Calculated properties

At the TASK level, monoclinic SO3 (No. 14) shows a median photon energy hν for optical transitions of 12.72 eV.
At the rev-vdW-DF2 level, monoclinic HF3 (No. 11) shows a median photon energy hν for optical transitions of 9.622 eV.
According to HSE06+D3(BJ), monoclinic CuF3 (No. 12) (shear strain of +4.5% between the [010] and [001] directions) (remark: doubtful: the result may have an error that comes from the set-up or the analysis) has a median photon energy hν for optical transitions of 5.816 eV.
According to r²SCAN, kesterite ZnCu2GeSe4 has a median photon energy hν for optical transitions of 3.231 eV.
At the MS0 level, orthorhombic HfO3 (No. 63) (+0.5% isotropic strain within the (010) plane) shows a median photon energy hν for optical transitions of 9.993 eV.
According to GGA-PBEsol, In4AlP4Sb (Imm2) (at 1 GPa) has a median photon energy hν for optical transitions of 3.829 eV.
At the GGA-PBEsol level, orthorhombic TlTaF8 (No. 38) shows a median photon energy hν for optical transitions of 8.019 eV.
At the r²SCAN level, tetragonal ordered Cd0.25Zn0.75O (No. 115) (-1.5% isotropic strain within the (001) plane) shows a median photon energy hν for optical transitions of 5.219 eV, an E_strained − E_unstrained of 1.741 meV per atom and an average of the two in-plane principal stresses (tension taken as positive) of -1.387 GPa.
At the r²SCAN+rVV10 level, tetragonal Mg2Ge5ZnO8 (No. 99) (under 2 GPa pressure) shows a median photon energy hν for optical transitions of 5.592 eV.
At the GGA-PBEsol level, fergusonite LuNbO4 (C2/c) (+4.5% biaxial strain in the (001) plane, other dimensions held) shows a median photon energy hν for optical transitions of 7.812 eV, an E_strained − E_unstrained of 41.28 meV per atom and an average of the two in-plane principal stresses (tension taken as positive) of 11.38 GPa.
According to GGA-PBEsol, tetragonal BeCu2F4 (No. 121) has a median photon energy hν for optical transitions of 5.304 eV.
At the r²SCAN level, tetragonal ZnLuAlSe4 (No. 82) shows a median photon energy hν for optical transitions of 5.912 eV.
According to LAK, hexagonal ordered Cs0.5Rb0.5LaO2 (No. 187) has a median photon energy hν for optical transitions of 8.864 eV.
According to HLE17, monoclinic Sb2STe2 (No. 10) (under uniaxial strain of +2% in the [010] direction) has a median photon energy hν for optical transitions of 2.037 eV.
According to LDA, Sn3HfS3Se5 (P3m1) has a median photon energy hν for optical transitions of 3.860 eV.
According to r²SCAN, double perovskite Ca3WO6 (under uniaxial strain of +1.2% in the [100] direction) has a median photon energy hν for optical transitions of 8.346 eV, an E_strained − E_unstrained of 0.848 meV per atom and a uniaxial normal stress (compression negative) of 2.023 GPa.
According to HSE, orthorhombic ordered MgS0.25Se0.5Te0.25 (No. 39) has a median photon energy hν for optical transitions of 7.032 eV and a total energy with respect to the I-42m-ordered phase of 5.761 meV per atom.
According to GGA-PBEsol, monoclinic RuCu2O2F4 (No. 12) (lattice parameters set to RuAg2O2F4 values) has a median photon energy hν for optical transitions of 1.210 eV.
At the r²SCAN level, tetragonal ordered Sn0.25Ge0.5Si0.25O2 (No. 81) shows a median photon energy hν for optical transitions of 11.03 eV.
At the r²SCAN level, orthorhombic ZnSiP2 (No. 33) (under uniaxial strain of +0.75% in the [100] direction) shows a median photon energy hν for optical transitions of 4.827 eV, an E_strained − E_unstrained of 0.495 meV per atom and a uniaxial normal stress (compression negative) of 1.171 GPa.
According to GGA-PBEsol, orthorhombic ordered Mg0.5Zn0.5GaAlO4 (No. 44) (-1% isotropic strain within the (001) plane) has a median photon energy hν for optical transitions of 10.67 eV, an E_strained − E_unstrained of 1.765 meV per atom and an average of the two in-plane principal stresses (tension taken as positive) of -2.490 GPa.
According to r²SCAN, SrCuSF (P4/nmm) (-3.6% uniaxial strain along [001]) has a median photon energy hν for optical transitions of 6.815 eV, an E_strained − E_unstrained of 5.015 meV per atom and a uniaxial normal stress (compression negative) of -2.442 GPa.
According to r²SCAN, tetragonal ordered SrHf0.5Ti0.5O3 (No. 123) (under 2.5 GPa pressure) has a median photon energy hν for optical transitions of 7.944 eV.
At the GGA-PBEsol level, cubic Ba2MgSeO6 (No. 225) (+1.2% isotropic strain within the (001) plane) shows a median photon energy hν for optical transitions of 8.908 eV, an E_strained − E_unstrained of 2.033 meV per atom and an average of the two in-plane principal stresses (tension taken as positive) of 2.371 GPa.
According to HSE06+BSE, tetragonal MgTe (No. 136) (under uniaxial strain of +1% in the [100] direction) has a median photon energy hν for optical transitions of 4.385 eV.
At the HSE06+BSE level, tetragonal NaLiRaSnSe4 (No. 82) shows a median photon energy hν for optical transitions of 5.368 eV.
At the SCAN0 level, rhombohedral AuRhO2 (No. 166) (shear strain of +3.6% between the [1-100] and [0001] directions) shows a median photon energy hν for optical transitions of 6.051 eV.
According to GGA-PBEsol, SnTiCl6 (Fm-3m) has a median photon energy hν for optical transitions of 3.337 eV.
According to SCAN, trigonal BaHfSb2O8 (No. 164) has a median photon energy hν for optical transitions of 8.613 eV.
According to mTASK, monoclinic Zr2SOH2Br2 (No. 6) (shear strain of +3.6% between the [100] and [010] directions) has a median photon energy hν for optical transitions of 7.100 eV.
At the r²SCAN level, tetragonal Ba2CuInO3S (No. 129) shows a median photon energy hν for optical transitions of 6.805 eV.
According to GGA-PBEsol, ZnTe (P42/mnm) (+4.5% shear strain between [110] and [001]) has a median photon energy hν for optical transitions of 4.212 eV, an E_strained − E_unstrained of 3.407 meV per atom and a τ of 0.830 GPa.